* near-interface Si dangling bond (back bonds: 2 Si, 1 O) in HfO2 on Si(001), 0.4 Å into the Si from interface 1, the upper (001) face of Si against HfO2, total charge 0, reaction: Si• + HCl → Si-Cl + H: RPBE (remark: one path at one site in one model; not checked against measurements) ΔE of reaction, isolated reactants to isolated products 1.31 eV
* baddeleyite (zirconium dioxide), F_i–Nb_Zr, charge -2, spin 1, about C1 symmetry, nucleus: O with 3 Zr at 2.14 to 2.22 Å and 1 Nb at 2.22 Å, 2.22 Å from the atom with the most spin: DD-PBE0 on HSE06 geometries ¹⁷O isotropic hyperfine coupling constant 1.60 MHz, uniaxial hyperfine constant b of the oxygen-17 nucleus (A∥ = a + 2b) 1.46 MHz, ¹⁷O NQCC -0.77 MHz, net spin within the atom's Voronoi cell 0.059 electrons
* AlN(0001), with three F for every four top Al atoms, recoil ejection of F from the surface, kick along the outward normal to the F atom, which has 1 F-Al bond to the surface and is outermost, 1.00 nm² cell at 0 K: RPBE on r2SCAN geometries (remark: not checked against measurements) E_removal (neutral F to infinite separation, unrelaxed) 6.68 eV
* elementary reaction SiCl4* → SiCl3* + Cl* on the Si-terminated (111) surface of C54-phase TiSi2 at a preadsorbed I coverage of 5.9 nm⁻², simulation cell of 1.36 nm² in the surface plane: optB88-vdW//rev-vdW-DF2 (remark: the same calculation in rev-vdW-DF2 missed its lab check on clean surfaces' barriers; the layer has a lower arrangement that the search missed; the barrier may be too high, as the path starts above the reactants' lowest state; the layer rearranges into a higher form than its reference, and a lower one may exist; DFT didn't follow the whole path) transition-state energy relative to the adsorbed reactant 1.87 eV, apparent activation barrier, referenced to the gas-phase reactant 1.32 eV, transition-state energy relative to that on the clean surface, both referenced to the gas phase 1.15 eV
* *Hf(NH2)Br4 → *Hf(NH2)Br3 + *Br on the Hf/N-terminated HfN(100) facet: rev-vdW-DF2 (remark: this method missed its lab check) transition-state energy relative to the adsorbed reactant 0.48 eV
* amorphous In-Zn mixed oxide with a molar In-to-Zn ratio of 1:1, In atom (with a share of the trapped electrons; neighbours O at 2.08, 2.18 and 2.22 Å; nearest metal Zn at 2.97 Å; 5.04 Å from the defect) at an O vacancy holding one H (charge -1; as H on metal; the missing O was bonded to 1 In and 2 Zn; nearest metals Zn at 1.7 Å, Zn at 1.9 Å, In at 2.1 Å, Zn at 3.3 Å and Zn at 3.5 Å): r2SCAN (remark: not checked against measurements; a learned potential made the glass; it may ionize in a larger cell; metals trap two of the electrons, and in HSE06 such forms are almost never as stable as charge +1; without the cell's charged background, about 0.2 eV higher per unit of positive charge; with the core hole its sign may differ) In 1s XPS binding energy shift (initial-state approximation) referenced to the mean of all In sites in the defect-free film -0.05 eV, defect-induced initial-state shift in the In 1s binding energy of the same atom -0.15 eV
* m-HfO2 (100) slab in vacuum (P21/c, 6 cation layers), 1 × 3 O removed and 1 × 2 N added per 27 Å² of each surface: r2SCAN+rVV10 (remark: not checked against measurements) interlayer relaxation between cation layers 1 and 2 relative to the bulk (numbered from the surface, averaged over both faces) -8.5 %, interlayer relaxation between cation layers 2 and 3 relative to the bulk (numbered from the surface, averaged over both faces) 0.3 %, interlayer relaxation between cation layers 3 and 4 relative to the bulk (numbered from the surface, averaged over both faces) -0.2 %
* β-Si3N4(0001) with 6.0 NH2 and 6.0 NH per nm², reaction Ta-N-H* + TiCl4 → Ta-N-TiCl3* + HCl (next cycle's ligand exchange; following N-H* + TaCl5 → N-TaCl4* + HCl and then N-TaCl4* + NH3 → N-TaCl3(NH2)* + HCl and then N-TaCl3(NH2)* + NH3 → N-TaCl2(NH2)2* + HCl and then N-TaCl2(NH2)2* + NH3 → N-TaCl(NH2)3* + HCl and then N-TaCl(NH2)3* + NH3 → N-Ta(NH2)4* + HCl; the grafted Ta is bonded to one NH of the surface), 1.50 nm² cell: r2SCAN+rVV10 (remark: not checked against measurements) energy of the separated products relative to the separated reactants -0.49 eV, ΔE_rxn from separated reactants to products still adsorbed on the surface -0.89 eV, ΔE for desorption of the volatile product 0.41 eV
* rutile (titania), point defect Tc_Ti, charge -1, spin 1, about D2h symmetry, nucleus: Ti with 6 O at 1.93 to 1.99 Å, 3.58 Å from the atom with the most spin, mean of 4 alike: r2SCAN on HSE06 geometries net spin within the atom's Voronoi cell 0.026 electrons
* solid Li4Na4(OtBu)8, crystalline molecular solid of P21 symmetry, 4 formula units per primitive unit cell: rev-vdW-DF2 mass density 1.067 g/cm³, lattice constant along the unique axis 11.872 angstrom
* CuAl2 in I4/mcm, C16 structure, in shear on (110) along [1-11], other stresses relaxed: RPBE true shear stress τ at γ = 1.4% 0.61 GPa, true shear stress τ at γ = 3.5% 1.43 GPa, true shear stress τ at γ = 7% 2.79 GPa, true shear stress τ at γ = 10.5% 3.61 GPa, true shear stress τ at γ = 14% 4.86 GPa, true shear stress τ at γ = 17.5% 5.59 GPa
* polar tetragonal (P4mm) PbZr0.5Ti0.5O3(001) slab between the (001) faces of two short-circuited rhodium electrodes, 16 cation planes thick, ending in (Zr,Ti)O2 below and PbO above, ordered alloy, fcc Rh strained to fit the film, single domain, polarized away from the top interface: PBEsol with a finer k-mesh on r2SCAN+rVV10 geometries (remark: the same calculation in HSE06 missed its lab check; the electrode is strained by up to 6.0%; an interface reacted) electron SBH at the interface on the tail side of the polarization vector 1.01 eV, n-type Schottky barrier with polarisation pointing towards the interface 0.59 eV, depth of the valence-band maximum below the electrode Fermi level (P away from the interface) 1.38 eV, hole barrier height for polarization directed toward the interface 1.80 eV
* gas-phase dissociative electron attachment e⁻ + CoFCl(tmeda) → CoFCl⁻ + tmeda, tmeda: tetramethylethylenediamine: r2SCAN-D4//ωB97X-D3(BJ) (remark: not checked against measurements) thermochemical threshold Eth(0 K) -0.07 eV
* HfZrO4 in P-1, K on Hf's site, an ordered alloy, in the growth that favours it most, with chemical potentials relative to the elements of -2.19 eV for K and -9.21 eV for Hf: r2SCAN with HSE06 band edges + a polaron self-interaction correction (remark: not checked against measurements) defect formation energy ΔHD,q (q = -2, EF = EV) 8.54 eV
* Ca-Hf co-doped h-BN-like GaN (16.7% Ca, 16.7% Hf of cation sites), constrained to be planar, epitaxial constraint: wurtzite-phase (0001), biaxial strain +2%, single quasirandom configuration, Ga32Ca8Hf8N48: r2SCAN (remark: not checked against measurements) cell parameter a 3.422 angstrom, c lattice parameter 4.857 angstrom
* vacant O site near the boundary between non-crystalline ZrO2 and non-crystalline Al2O3, mixed Al/Zr coordination (2 Al, 1 Zr), 0.0 Å inside a-Al2O3 from interface 1, EF at the top of the a-ZrO2 valence band, μ set by molecular O2: HISS (remark: one site in one model; not converged with the cell's size; an unsure charge correction; not checked against measurements) ΔHf (q = +1) 1.02 eV
* pristine (111) facet of Ni, ordered monolayer of the thiol C6HF5S (R-SH → RS* + ½ H2, R = pentafluorophenyl), 2.75 molecules per square nanometre, with 1 in the computational cell: rev-vdW-DF2 (remark: this kind of calculation missed its lab check; such changes were mostly too negative; a lower structure may have been missed) Φ_coated − Φ_uncoated -0.33 eV
* *SiH3CH3 decomposition to *CH3 + *SiH3 over the Si-terminated (10-12) facet of TaSi2 already covered by 6.5 I adatoms per nm², simulation cell of 1.53 nm² in the surface plane: r2SCAN+rVV10//rev-vdW-DF2 (remark: the same calculation in rev-vdW-DF2 missed its lab check on clean surfaces' barriers; the surface itself rearranges; the layer rearranges into a higher form than its reference, and a lower one may exist; an adsorbed state may be short-lived; the barrier may be far too high, as the path may not begin at the reactant's lowest pose; the search may have missed a lower arrangement of the layer; only an estimate, as no saddle converged) reverse barrier referenced to the products adsorbed separately 0.53 eV
* 4H-SiC(0001), with one H on each top Si atom, after replacing 12.2 H per nm² by I, reaction H(surface) + HI(g) → I(surface) + H2(g), 0.98 nm² cell: r2SCAN+rVV10 (remark: this method missed its lab check on metals; a rebuilt layer, which a real surface needn't reach; on the hexagonally stacked one of this polytype's two terraces) avg. reaction energy, zero to current coverage 0.73 eV, coverage-averaged reaction energy, 9.2 nm⁻² → this coverage 2.31 eV
* α-gallium(III) nitride, Sc_Ga–B_Ga, charge +1, spin 1/2, about Cs symmetry, nucleus: Sc with 4 N at 2.05 to 2.16 Å, part of the defect, 3.17 Å from the atom with the most spin: DD-PBE0 on HSE06 geometries (remark: transition-metal guests' couplings missed their lab check) isotropic ⁴⁵Sc hyperfine coupling constant A_iso -0.82 MHz, anisotropic hyperfine constant b of ⁴⁵Sc (A∥ = a + 2b) 0.38 MHz
* α-aluminum oxide, point defect Ni_i, total spin moment of 1 μB in the +1 charge state and 0 μB in the 0 charge state: DD-r2SCAN (remark: such values missed their lab check) vertical emission energy for radiative capture of an electron by the defect in charge state +1 0.20 eV, vertical defect-to-conduction-band transition energy, initial charge 0 4.76 eV, vertical emission energy for radiative capture of a hole by the defect in charge state 0 5.39 eV, vertical photoionization energy for hole emission from charge state +1 9.95 eV
* reaction AlH(iPr-amd)* → Al(iPr-amd)* + H* on Co(0001), iPr-amd: N,N'-diisopropylacetamidinate: harmonic transition-state theory on RPBE//rev-vdW-DF2 decadic logarithm of the forward rate coefficient in s⁻¹ at 200 °C 8.7, decadic logarithm of the forward rate coefficient in s⁻¹ at 300 °C 9.4, decadic logarithm of the forward rate coefficient in s⁻¹ at 400 °C 9.9
* F⁻-mediated Si–Si scission of SiF3-Si(SiH3)(GeH3)2 (a cluster representing SiGe) in aqueous medium, associative attack at 1 molar etchant, with 3 more water molecules included explicitly: LC-ωPBE-D3(BJ)/SMD//B3LYP-D4 (remark: this method missed its lab check; in ωB97M-V/SMD it lies below a neighboring minimum, so is no barrier from that side) ΔG(TS4) vs. separated reactants (H transfer, 25 °C) 23.2 kJ mol⁻¹
* an extra C atom in amorphous WN, mean over cells, without zero-point energy: PBEsol on rescaled r2SCAN geometries (remark: not checked against measurements; a lower path may have been missed; a cell of the glass isn't fully settled; the settled glass's own saddles weren't calculated, which makes the barrier unsure; an unconverged hop may be higher; for H in metallic glasses such barriers are mostly above the measured ones; a learned potential made the glass) activation energy of permeability per atom relative to diamond 3.35 eV